Computed values

rhombohedral Al4C3 (space group R-3m), (11-20) surface, 5.0 Å film / PBE+D3(BJ) / ionisation energy: 4.50 eV
BiSb3Se3Te3 (space group Pm), 2D sheet, 3 monolayers / PBE+D3 (remark: doubtful) / ionisation energy: 4.35 eV
Li4CaMgSi2 (space group R3m), (11-20) surface, 9.0 Å film / r²SCAN+D4 / ionisation energy: 3.46 eV
aluminum nitride, 2D sheet / DFT-LDA / ionisation energy: 5.63 eV